Simulation summary

La2MgGa6 (P-3m1, trigonal) / DFT (r2SCAN) / La 5d projected DOS at the Fermi level (states/eV per La atom): 0.36 / La 4f projected DOS at the Fermi level (states/eV per La atom): 0.093 / Ga 4s projected DOS at the Fermi level (states/eV per Ga atom): 0.056 / Ga 4p projected DOS at the Fermi level (states/eV per Ga atom): 0.22